Simulation summary

r2SCAN+rVV10 predicts that one HF molecule in SiO2 (amorphous, ordinary density, from bond switching) (at one cell's bottleneck, in a ring of 7 Si and 7 O atoms, centred 2.45 Å from the nearest atom of the undisturbed glass, closest contact H to O 1.62 Å) (remark: the glass is a bond-switching model) has a hopping distance for the barrier crossing of 3.6 Å, a maximum net host-atom displacement Δr_max for the jump of 0.3 Å, an energy barrier for that single jump from its higher-energy side at coarser settings of 0.19 eV and a barrier height of that single hop above the lower of its two minima, at coarser numerical settings of 0.31 eV.
r2SCAN+rVV10 predicts that one Ne atom in amorphous MgSiO3 (at one cell's bottleneck, in a ring of 3 Mg, 3 Si and 6 O atoms, centred 1.63 Å from the nearest atom of the undisturbed glass, closest contact Ne to O 2.33 Å) (remark: a learned potential made the glass; bonds of the glass change) has a hopping distance for the barrier crossing of 2.4 Å, a maximum net host-atom displacement Δr_max for the jump of 0.2 Å, an energy barrier for that single jump from its higher-energy side at coarser settings of 0.18 eV and a barrier height of that single hop above the lower of its two minima, at coarser numerical settings of 0.31 eV.
r2SCAN+rVV10 predicts that one HF molecule in GeS2 (amorphous) (at the limiting aperture of a single model cell, centered 2.71 Å from the closest atom of the undeformed glass, with a nearest contact of 2.42 Å from diffusant H to network S) (remark: a learned potential made the glass) has a hopping distance for the barrier crossing of 2.8 Å, a maximum net host-atom displacement Δr_max for the jump of 0.9 Å, an energy barrier for that single jump from its higher-energy side at coarser settings of 0.13 eV and a barrier height of that single hop above the lower of its two minima, at coarser numerical settings of 0.14 eV.